Within DFT (PBEsol), antiperovskite Sc3InN is found to have an electrical resistivity of a square nanowire 8 nm wide at 300 K of 44.4 μΩ cm.